With HISS, we obtain for a C vacancy near the interface of nitrided SiO2 on the polar faces of 4H-SiC (3.8 Å into the 4H-SiC from interface 1, the Si face, (0001), of 4H-SiC against nitrided SiO2, at a site bonded to 4 Si) (remark: one site in one model; a metastable level in HSE06; the same calculation in HSE06 missed its lab check) a position of the 0/-1 charge transition level relative to the valence-band maximum of 4H-SiC of 3.11 eV and a position of the -1/-2 charge transition level relative to the valence-band maximum of 4H-SiC of 2.85 eV.